First-principles data

compound & case & method & average DOS within approximately ±0.2 eV of the Fermi level [states/eV per atom] \\
\hline
HfNbAg & (100)-oriented film, roughly 8 Å in thickness, outermost Ag sites occupied by Au & HSE06 hybrid DFT & 0.590 \\